Calculated properties

| Compound | Case | Functional | Remark | Initial-state In 1s binding energy relative to the average for indium in the defect-free film [eV] | Defect-induced initial-state shift in the In 1s binding energy of the same atom [eV] |
|---|---|---|---|---|---|
| InGaZnO4 (amorphous) | In atom (bonded to 5 O; to 4 O without the defect; 3.03 Å from the defect) at an O vacancy holding two H (charge +2; as one H on metal and a hydroxyl; the missing O was bonded to 2 In and 1 Ga; nearest metals Ga at 1.8 Å, In at 2.1 Å, In at 3.0 Å, Ga at 3.7 Å and Ga at 3.7 Å) | DFT-r2SCAN | not checked against measurements; a learned potential made the glass; without the cell's charged background, about 0.2 eV higher per unit of positive charge; with the core hole its sign may differ | 0.10 | 0.25 |